Computed values

At the DFT-PBEsol level, hafnium zirconium oxide (HfZrO<sub>4</sub>) [#7] (10 GPa) shows a volume change of -6.063 %. At the DFT-PBE level, hafnium selenide (HfSe<sub>2</sub>) [#137] (1.5 GPa) shows a volume change of -1.825 %. According to DFT (r2SCAN), calcium aluminum hafnium oxide (CaAl<sub>2</sub>HfO<sub>6</sub>) [#155] (2.5 GPa) has a volume change of -1.219 %. At the DFT-PBEsol level, intermetallic Ti<sub>2</sub>Sn [#194] (2.5 GPa) shows a volume change of -1.865 %. At the DFT-PBE level, Ge<sub>3</sub>Si<sub>5</sub>C<sub>4</sub> [#156] (1.5 GPa) shows a volume change of -1.574 %. At the DFT-PBEsol level, AuSbSSe [#160] (3 GPa) shows a volume change of -7.639 %. At the DFT-PBE level, potassium bismuth niobium oxide (KBiNb<sub>2</sub>O<sub>6</sub>) [#123] (5 GPa) shows a volume change of -2.625 %. At the DFT (r2SCAN) level, hafnium carbide (Hf<sub>3</sub>C<sub>2</sub>) [#194] (6 GPa) shows a volume change of -3.662 %. According to DFT (LDA), LaY [P-6m2] (at 2 GPa) has a volume change of -4.770 %. According to DFT-PBEsol, matlockite (PbFCl) [#129] (4 GPa) has a volume change of -5.687 %. According to DFT (LDA), Ni [#139] (8 GPa) has a volume change of -2.988 %. At the DFT-PBEsol level, Mo<sub>5</sub>B<sub>2</sub>Si (T2) (20 GPa) shows a volume change of -5.920 %. At the DFT-PBEsol level, ruthenium nickel silicide (RuNiSi<sub>4</sub>) [#166] (2.5 GPa) shows a volume change of -1.460 %. At the DFT-PBEsol level, vanadium tungsten oxide (VWO<sub>5</sub>) [#107] (1.5 GPa) shows a volume change of -1.075 %. At the rev-vdW-DF2 level, Si<sub>7</sub>C<sub>4</sub>Ge<sub>3</sub> [#160] (3 GPa) shows a volume change of -2.945 %. At the r2SCAN+rVV10 level, PbSiCTe [R3m] (at 3 GPa) shows a volume change of -8.893 %. According to DFT-PBEsol, titanium oxide (TiO<sub>2</sub>) [#137] (4 GPa) has a volume change of -2.373 %. At the DFT-PBEsol level, hafnium tungsten silicide (Hf<sub>4</sub>WSi<sub>5</sub>) [#166] (12 GPa) shows a volume change of -7.148 %. At the DFT-PBE level, HfNb4N5 [I4/mmm] (at 3 GPa) shows a volume change of -1.017 %. At the DFT (r2SCAN) level, tungsten molybdenum nitride (W<sub>3</sub>Mo<sub>5</sub>N<sub>8</sub>) [#156] (4 GPa) shows a volume change of -1.035 %. At the PBE+D3(BJ) level, lead mercury selenide (PbHgSe<sub>2</sub>) [#187] (1 GPa) shows a volume change of -3.330 %. According to DFT-PBE, tantalum niobium carbide (Ta<sub>4</sub>NbC<sub>5</sub>) [#139] (4 GPa) has a volume change of -1.222 %. At the DFT-PBE level, delafossite AuAlO<sub>2</sub> [#166] (1.5 GPa) shows a volume change of -1.078 %. At the DFT-PBEsol level, neodymium zinc silicide (NdZn<sub>2</sub>Si<sub>2</sub>) [#139] (4 GPa) shows a volume change of -4.040 %.